{"formula": "Ga₂BPAs₂", "sg": "Imm2", "case": "+3% biaxial strain in the (001) plane", "xc": "evGW0@r²SCAN", "computed band gap [eV]": 0.99}
{"formula": "lead tin titanium oxide (Pb₃SnTi₂O₉)", "sg": "P4/mmm", "case": "at 1.5 GPa", "xc": "HSE", "computed band gap [eV]": 2.89}
{"formula": "Zr4Ni5Au3Sn4", "sg": "P-43m", "xc": "r²SCAN+rVV10", "computed band gap [eV]": 0.00}
{"formula": "mercury indium bromide (HgInBr₄)", "sg": "P1̄", "case": "on the lattice of HgGaBr4", "xc": "r²SCAN+D3(BJ)", "computed band gap [eV]": 2.57}
{"formula": "Ni2In-type MnFeGe", "sg": "P63/mmc", "case": "+1% uniaxial strain along [1-100]", "xc": "PBEsol+DMFT", "computed band gap [eV]": 0.00}
{"formula": "Mg₂Hf₂Pt₄SbAs₃", "sg": "C2", "xc": "GGA-PBEsol", "computed band gap [eV]": 0.00}
{"formula": "Ba₂ZrS₂Te₂", "sg": "I4/mmm", "case": "+3% uniaxial strain along [001], other dimensions held", "xc": "HSE", "computed band gap [eV]": 0.67}
{"formula": "cesium potassium tin fluoride (CsKSnF₆)", "sg": "P312", "case": "on the lattice of CsTlSnF6", "xc": "r²SCAN", "computed band gap [eV]": 6.31}
{"formula": "PtAgO2", "sg": "P2/m", "xc": "PBE0", "computed band gap [eV]": 2.43}
{"formula": "YGaB₂O₆", "sg": "R3̄", "xc": "HSE", "computed band gap [eV]": 6.98}
{"formula": "Cs₃SO₄H", "sg": "P4̄3m", "case": "+1% uniaxial strain along [111]", "xc": "HSE", "computed band gap [eV]": 3.87}
{"formula": "lanthanum nickel carbide (La₃Ni₂C₆)", "sg": "I4/mmm", "xc": "HSE", "computed band gap [eV]": 0.00}
{"formula": "calcium lead iodide (Ca₂PbI₆)", "sg": "P3̄1m", "xc": "r²SCAN", "computed band gap [eV]": 3.73}
{"formula": "CsCl-type VRu", "case": "at 16 GPa", "observed": "VRu (CsCl type, Pm-3m) at ambient pressure: band gap = 0 eV (a metal, no gap)", "xc": "GGA-PBEsol", "computed band gap [eV]": 0.00}
{"formula": "bismuth niobate (BiNbO₄)", "sg": "P2/c", "observed": "BiNbO4 (phase not stated): band gap = 2.6 eV", "xc": "B3LYP", "computed band gap [eV]": 3.75}
{"formula": "Sc₂Ru₃Co intermetallic", "sg": "R3̄m", "case": "-1% uniaxial strain along [0001]", "xc": "HSE", "computed band gap [eV]": 0.00}
{"formula": "Zr4NO", "sg": "I41md", "xc": "HSE", "computed band gap [eV]": 0.00}
{"formula": "C₁₄H₁₆Cu₂N₈S₄", "sg": "P1̄", "case": "at 0.5 GPa", "xc": "MN15", "computed band gap [eV]": 3.46}
{"formula": "CeIrSn₃ intermetallic", "sg": "I4mm", "xc": "HISS", "computed band gap [eV]": 0.00}
{"formula": "Zr₆WPd intermetallic", "sg": "I4/mmm", "xc": "GGA-PBEsol", "computed band gap [eV]": 0.00}
{"formula": "ZnB₂SiO₆", "sg": "R3̄", "xc": "r²SCAN", "computed band gap [eV]": 6.03}
{"formula": "rhombohedral cesium lead fluoride", "xc": "HSE06@PBE", "computed band gap [eV]": 4.60}
{"formula": "cobalt zinc silicide (Co₄ZnSi₃)", "sg": "R3", "case": "-0.8% biaxial strain in the (0001) plane", "xc": "GGA-PBEsol", "computed band gap [eV]": 0.00}
{"formula": "cesium potassium palladium hydride (Cs₃KPd₂H₄)", "sg": "Amm2", "xc": "HSE", "computed band gap [eV]": 1.72}
{"formula": "Pt₄Cu₃ intermetallic", "sg": "R3", "case": "-1% uniaxial strain along [1-100]", "xc": "GGA-PBEsol", "computed band gap [eV]": 0.00}
{"formula": "calcium iron nitride (Ca₂FeN₂)", "sg": "C2/m", "xc": "MS0", "remark": "not the ground state", "computed band gap [eV]": 0.00}
{"formula": "calcium cobalt nickel silicide (CaCoNiSi₂)", "sg": "P4₂/mmc", "xc": "HSE", "computed band gap [eV]": 0.00}
{"formula": "titanium hafnium molybdenum carbide (Ti₂HfMoC₄)", "sg": "C2/m", "xc": "HSE", "computed band gap [eV]": 0.00}
{"formula": "platinum(II) oxide (PtO)", "sg": "F4̄3m", "observed": "PtO (phase not stated): band gap = 1.3 eV (anodic passive film on the metal)", "xc": "OFR2", "computed band gap [eV]": 0.00}
{"formula": "Ca2Ir2Al7Cd", "sg": "P2/m", "xc": "HSE", "computed band gap [eV]": 0.00}
{"formula": "Ti₂GaN MAX phase", "xc": "HSE", "computed band gap [eV]": 0.00}
{"formula": "Ag2HgSnS2Te2", "sg": "C2", "xc": "GW (G0W0 from r²SCAN)", "computed band gap [eV]": 0.36}